Compound  Symmetry  Method  DOS at E_F [per eV per atom]
Mg3AuZn2  P4/mmm  r2SCAN meta-GGA  0.29